Calculated properties

PET-OMat-S (machine-learned potential) predicts that As$_2$Bi$_2$TiZr$_3$ in P3m1, No. 156 (remark: without LO-TO splitting) has a highest phonon wavenumber at q = 0 (without LO–TO splitting) of 267 cm-1. HSE gives CdSe$_2$Te$_2$Zn$_3$ in Pm, No. 6 (-3.6% (010) biaxial strain, out-of-plane dimension fixed) (remark: without LO-TO splitting) a highest phonon wavenumber at q = 0 (without LO–TO splitting) of 233 cm-1.